DFT results

| crystal | case | theory | remark | smallest bonded Al–O distance [Å] | maximum bond distance r_max(Al–O) [Å] | Al(surface)-O(adsorbate) bond distance [Å] |
|---|---|---|---|---|---|---|
| clean α-Al2O3(0001) surface | surface Al atom (bonded to 3 O, and to O of the adsorbate; 0.5 Å above the adsorbate-free surface's top heavy atom) beside intact adsorbed CF3COOH, adsorbate coverage of 0.73 per nm² | r2SCAN+rVV10 | at best metastable, as a reacted form is lower; a bond of the surface opens | 1.70 | 1.87 | 1.77 |